First-principles data

tetragonal molybdenum disilicide (MoSi₂) (#139) was studied in PBEsol on rescaled r²SCAN geometries, where its ΔHf equals -0.6 eV atom⁻¹. When it is measured, the formation enthalpy is -131.8 kJ/mol (tetragonal, 298 K).